With r2SCAN with independent particles and G0W0's gap, at long wavelengths, we obtain for Zr8O15 (P1) an independent-particle birefringence Δn in the long-wavelength limit of 0.110 and a long-wavelength refractive index (IPA) of 2.25.